First-principles data

rhodium tetrafluoride in Fdd2, no. 43 | r²SCAN | mean on-site interatomic force constant (IFC) for Rh: 667 N/m | mean on-site interatomic force constant (IFC) for F: 166 N/m
aravaipaite (Pb3AlF9·H2O) in P-1, no. 2 | r²SCAN | mean on-site interatomic force constant (IFC) for Pb: 97 N/m | mean on-site interatomic force constant (IFC) for Al: 375 N/m | mean on-site interatomic force constant (IFC) for O: 553 N/m | mean on-site interatomic force constant (IFC) for H: 265 N/m | mean on-site interatomic force constant (IFC) for F: 96 N/m
intermetallic ErCu4Ag in F-43m, no. 216 | r²SCAN | mean on-site interatomic force constant (IFC) for Er: 120 N/m | mean on-site interatomic force constant (IFC) for Cu: 108 N/m | mean on-site interatomic force constant (IFC) for Ag: 69 N/m
B2 Ba1 Mg1 O5 in P21/c, no. 14 | r²SCAN | mean on-site interatomic force constant (IFC) for Ba: 116 N/m | mean on-site interatomic force constant (IFC) for Mg: 180 N/m | mean on-site interatomic force constant (IFC) for B: 631 N/m | mean on-site interatomic force constant (IFC) for O: 346 N/m